Task: estimate the r²SCAN+rVV10 result for SiHMe3 adsorbed on amorphous HfO2 with 6.7 OH per nm² (coverage 0.84 per nm², intact) (remark: one small patch, and a learned potential made the glass).
Answer: shortest bond from adsorbate H to surface Hf 2.23 angstrom and largest change in Si–H bond distance upon adsorption 0.011 angstrom